Simulation summary

HfU2K3S6 [C2/m]; r2SCAN; total magnetic moment per atom: 0.00 Bohr magnetons per atom